- monoclinic GaIr2Ti8 (C2/m), (110) slab, 8.2 Å thin film: LDA (remark: doubtful: it includes the strain energy of another functional's geometry) E_surf 2.45 J/m²
- ScIrGa (P-62m), (10-10) surface, 12.1 Å film: HSE06 (remark: doubtful: it includes the strain energy of another functional's geometry) E_surf 1.72 J/m²
- tetragonal Sc2AsSb (P4/mmm), (110) slab, 16.9 Å thin film: optB86b-vdW (remark: doubtful: it includes the strain energy of another functional's geometry) E_surf 0.74 J/m²
- orthorhombic CuPt2 (Cmcm), (001) slab, 5.8 Å thin film: rMS-RPBEl (remark: doubtful: it includes the strain energy of another functional's geometry) E_surf 2.08 J/m²
- monoclinic Cu2Au4Ba3 (C2/m), (010) slab, 6.9 Å thin film: optB88-vdW (remark: doubtful: it includes the strain energy of another functional's geometry) E_surf 1.02 J/m²
- HfNbWC3 (P3m1), (11-20) surface, 9.5 Å film: r2SCAN+D3(BJ) E_surf 3.46 J/m²
- trigonal AlZnNi4Zr2 (P-3m1), (10-10) slab, 3.5 Å thin film: SevenNet-0 (machine-learned potential) E_surf 2.16 J/m²
- Fe2PtAl3 (P4/mmm), (110) surface, 8.2 Å film: SOGGA (remark: doubtful: it includes the strain energy of another functional's geometry) E_surf 2.16 J/m²
- hexagonal Al5Si (P-62m), (10-10) slab, 12.7 Å thin film: PBEsol E_surf 1.11 J/m²
- CaMg2Cu2 (C2/m), (010) surface, 8.1 Å film: r2SCAN E_surf 0.94 J/m²
- tetragonal Al2Co3Mn (P4/mmm), (101) slab, 10.7 Å thin film: PET-OMat-S (machine-learned potential) E_surf 2.61 J/m²
- hexagonal Y4ZnC2Bi (P-6m2), (11-20) slab, 9.1 Å thin film: MACE-MPA-0 (machine-learned potential) E_surf 0.92 J/m²
- cubic IrMnTaTi (F-43m), (110) slab, 6.5 Å thin film: PBEsol E_surf 2.52 J/m²
- trigonal ZrY2N3 (P-3m1), (10-10) slab, 11.6 Å thin film: vdW-DF3-opt2 (remark: doubtful: it includes the strain energy of another functional's geometry) E_surf 2.54 J/m²
- rhombohedral Bi2Mg3 (R-3c), (0001) slab, 14.3 Å thin film: PET-MAD-S 1.6 (machine-learned potential) E_surf 0.38 J/m²
- hexagonal HfN (P63/mmc), (10-10) slab, 10.8 Å thin film: PBEsol E_surf 2.41 J/m²
- Y4CSn2 (I4/mmm), (100) surface, 7.1 Å film: HISS (remark: doubtful: it includes the strain energy of another functional's geometry) E_surf 1.29 J/m²
- Sr2Ag2In (C2/c), (010) surface, 12.2 Å film: PET-OMat-S (machine-learned potential) E_surf 0.58 J/m²
- tetragonal Sc2As (P4/nmm), (100) slab, 11.8 Å thin film: PET-OMAD-S (machine-learned potential) E_surf 1.18 J/m²
- tetragonal Zn4PtY5 (P4/mmm), (101) slab, 13.8 Å thin film: LDA (remark: doubtful: it includes the strain energy of another functional's geometry) E_surf 1.43 J/m²
- CdZn4S5 (Imm2), (100) surface, 3.8 Å film: r2SCAN+D3(BJ) E_surf 0.56 J/m²
- tetragonal Co4Mn (I4/m), (110) slab, 3.9 Å thin film: BEEF-vdW (remark: doubtful: it includes the strain energy of another functional's geometry) E_surf 2.36 J/m²
- orthorhombic AgAu (Imma), (001) slab, 10.1 Å thin film: r2SCAN E_surf 1.03 J/m²
- monoclinic BiSrO2Br (P21/m), (110) slab, 10.8 Å thin film: LDA (remark: doubtful: it includes the strain energy of another functional's geometry) E_surf 0.52 J/m²